With r2SCAN+SOC, we obtain for a (110)-oriented surface of NbW4 (C2/m) (12.7 Å slab) a work function of 4.5 eV. With r2SCAN meta-GGA, we obtain for Si_B in Ba2AgB2O6 (C2/m) (on 1 of 6 sublattice sites) a lattice constant a of 10.54 Å, a lattice constant b of 5.277 Å, a lattice constant c of 6.397 Å, a mean distance from the doped site to its 3 nearest neighbours of 1.567 Å and a change in volume per atom of 2.275 %. With r2SCAN+rVV10, we obtain for TiTaW2Mo4 (R-3m) a density of states within about 0.4 eV of the Fermi level of 0.618 states/eV per atom. Calculations on SnGeBi4Te8 (P2/m) with HSE06 hybrid DFT yield a mean electron mass of 0.14 electron masses. With r2SCAN+rVV10, we obtain for a neutral Pd vacancy (site 6 of 7) in Pt2Pd13 (P-1) (30-atom cell) a density of states within about 0.4 eV of the Fermi level of 1.592 states/eV per atom. Calculations on Sn_In (next to 3 As and 1 P) in In2Ga3PAs4 (Cm) (on 1 of 6 sublattice sites) with rSCAN (remark: doubtful: it includes the strain energy of another functional's geometry) yield a substitution energy of 1.3 eV. Calculations on a neutral Pt-on-Zr antisite in ZrVPt6 (P4/mmm) (32-atom cell, from the pure elements) with DFT (PBEsol) yield a defect formation energy of 3.7 eV. With r2SCAN meta-GGA, we obtain for Pt3PdCo2Si6 (Pmm2) a density of 10.18 g/cm³, a mean distance to the nearest neighbour of 2.360 Å, a lattice constant a of 3.297 Å, a lattice constant b of 9.812 Å, a lattice constant c of 4.934 Å and a mean distance from Co to its 10 nearest neighbours of 2.588 Å. With DFT-LDA, we obtain for a neutral Y-on-Sc antisite in YSc4 (C2/m) (30-atom cell) a density of states within about 0.4 eV of the Fermi level of 1.828 states/eV per atom. With r2SCAN-L, we obtain for CoAuSn2 (P-3m1) (remark: doubtful: it includes the strain energy of another functional's geometry) an energy of formation of 0.0 eV per atom. Calculations on a (100)-oriented surface of Ir2Si (Pnma) (10.5 Å slab) with HSE06 hybrid DFT yield a density of states within about 0.2 eV of the Fermi level of 0.403 states/eV per atom. With r2SCAN meta-GGA, we obtain for tantalum(II) oxide (Pm-3m) a density of states within about 0.4 eV of the Fermi level of 0.277 states/eV per atom. Calculations on Mg2B (C2/m) with HSE06 hybrid DFT yield a density of states within about 0.4 eV of the Fermi level of 0.252 states/eV per atom. Calculations on an ultrathin sheet of β-tellurium(I) iodide (C2/m) (1 monolayer) with HSE06+D3(BJ) yield a computed band gap of 1.7 eV. Experiment gives bulk TeI (β, C2/m) a band gap of 0.78 eV (single crystal, thermal gap from conductivity, electrical conductivity vs temperature). With MACE-MPA-0 (machine-learned potential), we obtain for La12PdAuIn4 (P-62m) a shear modulus (Hill average) of 14.73 GPa, a Young's modulus (Hill average) of 37.84 GPa, an elastic constant C11 of 49.79 GPa, an elastic constant C12 of 26.16 GPa, an elastic constant C13 of 18.16 GPa and an elastic constant C33 of 42.03 GPa. Calculations on Na3CrSiCO7 (P2_1/m) with r2SCAN meta-GGA yield a shear modulus (Hill average) of 33.66 GPa, a Young's modulus (Hill average) of 88.95 GPa, a largest spin moment on one atom of 2.524 μB, a Poisson's ratio (Hill average) of 0.321, a longitudinal speed of sound in a polycrystal of 6.468 km/s and a transverse speed of sound in a polycrystal of 3.318 km/s. Calculations on a (100)-oriented surface of LaSeCl (Pnma) (11.3 Å slab) with DFT-LDA yield an ionization potential of 6.0 eV. With r2SCAN+rVV10, we obtain for Rh2NiGa3 (P4/mmm) a density of states within about 0.4 eV of the Fermi level of 0.421 states/eV per atom. With r2SCAN+SOC, we obtain for the (010) surface of Sc3GeTe2 (C2/c) (18.1 Å film) a computed band gap of 0.0 eV. Calculations on A15 V3Rh with BLYP yield a density of states within about 0.4 eV of the Fermi level of 1.014 states/eV per atom. With DFT (PBEsol), we obtain for Co3Pt2Ni4 (C2/m) a volume of 12 Å³ per atom. With HSE06 hybrid DFT, we obtain for the (110) surface of CuBiSF2 (Cmcm) (14.7 Å film) an ionization potential of 6.4 eV. With BLYP, we obtain for N_O in ilmenite cadmium metastannate (on 1 of 24 sublattice sites) a net spin moment of the cell of 1 μB and a largest spin moment on one atom of 0.703 μB. With HSE06+D3(BJ), we obtain for trivanadium heptaoxide (Pmmn) a computed gap between filled and empty levels of 1.886 eV and a largest spin moment on one atom of 0.752 μB. With CHGNet 0.3.0 (machine-learned potential), we obtain for a (10-10)-oriented surface of ScAuSn (P6_3mc) (15.7 Å slab) a surface energy of 0.5 J/m². Calculations on a (110)-oriented surface of IrRh2Ni2Al5 (P4/mmm) (6.2 Å slab) with r2SCAN meta-GGA yield a density of states within about 0.2 eV of the Fermi level of 0.436 states/eV per atom. Calculations on a neutral Sc vacancy (next to 3 Co, 4 Pd, 6 Sc and 1 Zn) in Sc4CoPd2Zn (R-3m) (32-atom cell) with HSE06 hybrid DFT yield a density of states within about 0.4 eV of the Fermi level of 0.443 states/eV per atom. Calculations on Sb_S in β-gallium monosulfide (on 1 of 16 sublattice sites) with r2SCAN+D3(BJ) yield a substitution energy of 3.0 eV. With r2SCAN meta-GGA, we obtain for V_Co^{0} in a sheet of AgCoCl3 (20-atom supercell) (remark: not the ground state; doubtful) a work function of 6.6 eV. Calculations on LaPtRhGe2 (P4/nmm) with MACE-MPA-0 (machine-learned potential) yield a shear modulus (Hill average) of 38.39 GPa, a Young's modulus (Hill average) of 103.5 GPa, an elastic constant C11 of 169.2 GPa, an elastic constant C12 of 65.77 GPa, an elastic constant C13 of 98.04 GPa and an elastic constant C33 of 157.9 GPa. With HSE06 hybrid DFT, we obtain for Zr_Sc^{0} (site 1 of 2) in Sc2PbZrO6 (R3) (70-atom supercell) a mean outward shift of the defect site's first shell of neighbours of -0.002 Å and a largest shift of a host atom of 0.206 Å. With r2SCAN meta-GGA, we obtain for C_N in marcasite-type ruthenium dinitride (6.25% C-doped) a lattice constant a of 4.065 Å, a lattice constant b of 4.884 Å, a lattice constant c of 2.734 Å, a mean distance from the doped site to its nearest neighbour of 1.296 Å and a change in volume per atom of 0.704 %.